DFT results

PET-OMAD-S (machine-learned potential) run on Sc6Ag5AuAl6 (space group P3, no. 143) (remark: doubtful) finished: energy of mixing from ScAuAl and ScAgAl in the P-62c structure = -2.694 meV/atom
HISS run on Sc3AgAu2Al3 (space group P31c) (remark: doubtful) finished: energy of mixing from ScAuAl and ScAgAl in the P-62c structure = -2.824 meV/atom